* CoPTe [Pmn2₁, no. 31]: DFT-r2SCAN reflectance (450 nm) 52 %, reflectance (550 nm) 52 %, reflectance (633 nm) 52 %, reflectance (650 nm) 52 %
* HfNiIrIn [F4̄3m, no. 216]: DFT-r2SCAN reflectance (450 nm) 45 %, reflectance (550 nm) 37 %, reflectance (633 nm) 43 %, reflectance (650 nm) 44 %
* Ti₂Pd₉Sb [P4/mmm, no. 123]: DFT-r2SCAN reflectance (450 nm) 61 %, reflectance (550 nm) 65 %, reflectance (633 nm) 65 %, reflectance (650 nm) 64 %
* La₅Al₂Sn₅ [C2/m, no. 12]: DFT-r2SCAN reflectance (450 nm) 48 %, reflectance (550 nm) 49 %, reflectance (633 nm) 51 %, reflectance (650 nm) 51 %
* LaYSe2 [R3m]: r2SCAN+rVV10 reflectance (450 nm) 19 %, reflectance (550 nm) 25 %, reflectance (633 nm) 45 %, reflectance (650 nm) 50 %
* HfRuPdGa [I4̄m2, no. 119]: DFT-r2SCAN reflectance (450 nm) 46 %, reflectance (550 nm) 48 %, reflectance (633 nm) 49 %, reflectance (650 nm) 51 %
* LaY₃Cu₄ [P4/mmm, no. 123]: DFT-r2SCAN reflectance (450 nm) 34 %, reflectance (550 nm) 42 %, reflectance (633 nm) 47 %, reflectance (650 nm) 50 %
* HoCuP2 [P4/nmm]: DFT-r2SCAN reflectance (450 nm) 36 %, reflectance (550 nm) 43 %, reflectance (633 nm) 45 %, reflectance (650 nm) 46 %